Calculations on heavily doped InAs (F-43m) with 3.12% substitution of As by S ([S] = 5.6×10²⁰ cm⁻³) (periodic array of neutral dopants, at the undoped r2SCAN+rVV10 lattice, no spin-orbit coupling) with TASK on r2SCAN geometries (remark: not checked against measurements; the sampled k-points may miss some valleys) yield a Fermi energy measured from the bottom of the conduction band in the dopant-free host with as many added electrons and a uniform neutralizing background of 1.258 eV.

With HSE06 on r2SCAN geometries, we obtain for bulk ZnO (P63mc) in which titanium occupies 6.25% of the zinc positions (impurity density 2.6×10²¹ cm⁻³) (periodic array of neutral dopants, at the undoped r2SCAN lattice, no spin-orbit coupling) (remark: not checked against measurements) an EF relative to the CB edge (undoped host, rigid bands, equal number of added electrons) of 1.760 eV and a N(EF) of the undoped host with rigid bands filled to the same electron concentration of 3.1e+21 per eV per cm³.

Calculations on cubic SiC (3C, F-43m) with 3.12% of the silicon atoms replaced by arsenic (1.5×10²¹ cm⁻³) (periodic array of neutral dopants, at the undoped r2SCAN lattice, no spin-orbit coupling) with LAK on r2SCAN geometries (remark: not checked against measurements) yield a Fermi level position with respect to the conduction band edge (EF − Ec) of 0.618 eV.

With TASK on r2SCAN geometries, we obtain for Si3Ge (P-4m2) with P on 2.08% of the Si sites (7.5×10²⁰ cm⁻³) (ordered alloy, periodic array of neutral dopants, site beside 4 Si, at the undoped r2SCAN lattice, site symmetry -42m, no spin-orbit coupling) (remark: not checked against measurements; another form is close in energy, and other methods may prefer it; the sampled k-points may miss some valleys) a Fermi level position with respect to the conduction band edge (EF − Ec) of 0.424 eV.

Calculations on Si (Fd-3m) doped with 0.781 at.% substitutional Sb (3.9×10²⁰ cm⁻³) (periodic array of neutral dopants, at the undoped r2SCAN lattice, no spin-orbit coupling) with LAK on r2SCAN geometries (remark: not checked against measurements) yield a Fermi level position with respect to the conduction band edge (EF − Ec) of 0.156 eV.

With TASK on r2SCAN geometries, we obtain for As-doped SnO2 (P42/mnm, 6.25% of Sn sites substituted, 1.7×10²¹ cm⁻³) (periodic array of neutral dopants, at the undoped r2SCAN lattice, no spin-orbit coupling) (remark: not checked against measurements) an EF relative to the CB edge (undoped host, rigid bands, equal number of added electrons) of 1.494 eV and a N(EF) of the undoped host with rigid bands filled to the same electron concentration of 2.3e+21 per eV per cm³.

Calculations on Zr-substituted InGaZnO4 (R3m, 25% of the Ga sublattice, 3.1×10²¹ cm⁻³) (crystal with Ga and Zn in separate layers, periodic array of neutral dopants, at the undoped r2SCAN lattice, no spin-orbit coupling) with DFT (r2SCAN) (remark: not checked against measurements; the Fermi level is uncertain) yield a Fermi level position with respect to the conduction band edge (EF − Ec) of 1.892 eV.

With DFT (r2SCAN), we obtain for 4H-SiC (P63mc) with a substitutional P concentration of 1.0×10²¹/cm³ (2.08% of C lattice sites) (periodic array of neutral dopants, site beside 4 Si (hexagonal), at the undoped r2SCAN lattice, site symmetry 3m, no spin-orbit coupling) (remark: not checked against measurements; another form is close in energy, and other methods may prefer it) a Fermi level position with respect to the conduction band edge (EF − Ec) of 0.312 eV.

Calculations on silicon-doped β-Ga2O3 (C2/m) at a doping level of 6.3×10²⁰ cm⁻³ (1.67% of the gallium sites) (periodic array of neutral dopants, site beside 4 O, at the undoped r2SCAN lattice, no spin-orbit coupling) with LAK on r2SCAN geometries (remark: not checked against measurements) yield an EF relative to the CB edge (undoped host, rigid bands, equal number of added electrons) of 0.820 eV and a N(EF) of the undoped host with rigid bands filled to the same electron concentration of 1.4e+21 per eV per cm³.

Calculations on 4H-SiC (P63mc) with a substitutional As concentration of 1.0×10²¹/cm³ (2.08% of Si lattice sites) (periodic array of neutral dopants, site beside 4 C (quasi-cubic), at the undoped r2SCAN lattice, site symmetry 3m, no spin-orbit coupling) with HSE06 on r2SCAN geometries (remark: not checked against measurements; another form is close in energy, and other methods may prefer it) yield a Fermi energy measured from the bottom of the conduction band in the dopant-free host with as many added electrons and a uniform neutralizing background of 0.334 eV.

With DFT (r2SCAN), we obtain for F-doped SnO2 (P42/mnm, 2.08% of O sites substituted, 1.1×10²¹ cm⁻³) (periodic array of neutral dopants, at the undoped r2SCAN lattice, no spin-orbit coupling) (remark: not checked against measurements) an EF relative to the CB edge (undoped host, rigid bands, equal number of added electrons) of 1.293 eV and a N(EF) of the undoped host with rigid bands filled to the same electron concentration of 1.8e+21 per eV per cm³.

With LAK on r2SCAN geometries, we obtain for fluorine-doped In2O3 (Ia-3) with [F_O] = 1.9×10²¹ cm⁻³ (4.17% of that sublattice) (periodic array of neutral dopants, at the undoped r2SCAN lattice, no spin-orbit coupling) (remark: not checked against measurements) an EF relative to the CB edge (undoped host, rigid bands, equal number of added electrons) of 1.654 eV and a N(EF) of the undoped host with rigid bands filled to the same electron concentration of 2.4e+21 per eV per cm³.

With LAK on r2SCAN geometries, we obtain for 3C-SiC (F-43m) with As on 3.7% of the C sites (1.8×10²¹ cm⁻³) (periodic array of neutral dopants, at the undoped r2SCAN lattice, no spin-orbit coupling) (remark: not checked against measurements) an EF relative to the CB edge (undoped host, rigid bands, equal number of added electrons) of 0.694 eV and a N(EF) of the undoped host with rigid bands filled to the same electron concentration of 4.4e+21 per eV per cm³.

Calculations on InAs (F-43m) with S on 6.25% of the As sites (1.1×10²¹ cm⁻³) (periodic array of neutral dopants, at the undoped r2SCAN+rVV10 lattice, no spin-orbit coupling) with HSE06 on r2SCAN geometries (remark: not checked against measurements) yield an EF relative to the CB edge (undoped host, rigid bands, equal number of added electrons) of 1.501 eV and a N(EF) of the undoped host with rigid bands filled to the same electron concentration of 5e+21 per eV per cm³.

Calculations on H-doped SnO2 (P42/mnm, 1.56% of O sites substituted, 8.6×10²⁰ cm⁻³) (periodic array of neutral dopants, at the undoped r2SCAN lattice, no spin-orbit coupling) with TASK on r2SCAN geometries (remark: not checked against measurements) yield an EF relative to the CB edge (undoped host, rigid bands, equal number of added electrons) of 1.036 eV and a N(EF) of the undoped host with rigid bands filled to the same electron concentration of 1.5e+21 per eV per cm³.

Calculations on ZnO (P63mc) with Zr on 2.78% of the Zn sites (1.2×10²¹ cm⁻³) (periodic array of neutral dopants, at the undoped r2SCAN lattice, no spin-orbit coupling) with TASK on r2SCAN geometries (remark: not checked against measurements) yield an EF relative to the CB edge (undoped host, rigid bands, equal number of added electrons) of 1.615 eV and a N(EF) of the undoped host with rigid bands filled to the same electron concentration of 3e+21 per eV per cm³.

Calculations on Si (Fd-3m) doped with 0.463 at.% substitutional As (2.3×10²⁰ cm⁻³) (periodic array of neutral dopants, at the undoped r2SCAN lattice, no spin-orbit coupling) with LAK on r2SCAN geometries (remark: not checked against measurements) yield an EF relative to the CB edge (undoped host, rigid bands, equal number of added electrons) of 0.115 eV and a N(EF) of the undoped host with rigid bands filled to the same electron concentration of 3.2e+21 per eV per cm³.

With DFT (r2SCAN), we obtain for ZnO (P63mc) with Mo on 2.78% of the Zn sites (1.2×10²¹ cm⁻³) (periodic array of neutral dopants, at the undoped r2SCAN lattice, site symmetry 3m, no spin-orbit coupling) (remark: not checked against measurements; the Fermi level is uncertain) a Fermi level position with respect to the conduction band edge (EF − Ec) of 1.627 eV.

With DFT (r2SCAN), we obtain for SiGe (F-43m) with 6.25% of the Si atoms replaced by P (1.5×10²¹ cm⁻³) (ordered alloy, periodic array of neutral dopants, at the undoped r2SCAN lattice, no spin-orbit coupling) (remark: not checked against measurements; the sampled k-points may miss some valleys) a Fermi energy measured from the bottom of the conduction band in the dopant-free host with as many added electrons and a uniform neutralizing background of 0.361 eV.